Calculations on lanthanum lutetium copper oxide (La₇LuCu₁₆O₃₂) in C2 (element: Lu) with harmonic phonons (r²SCAN, with PBEsol+U's Born charges) yield a square root of the one-axis MSD of lutetium atoms at 0 K calculated with the r²SCAN functional of 0.0307 Å and a square root of the one-axis MSD of lutetium atoms at 298 K calculated with the r²SCAN functional of 0.069 Å.